Computed values

Within r²SCAN, cubic NdPd3S4 (space group Pm-3n) is found to have a square root of the per-axis mean-square displacement (MSD) of Nd at 0 K of 0.038 Å, a square root of the per-axis mean-square displacement (MSD) of Pd at 0 K of 0.040 Å and a square root of the per-axis mean-square displacement (MSD) of S at 0 K of 0.048 Å.

Within r²SCAN, FeB-type zirconium monosilicide is found to have a square root of the per-axis mean-square displacement (MSD) of Zr at 0 K of 0.033 Å and a square root of the per-axis mean-square displacement (MSD) of Si at 0 K of 0.045 Å.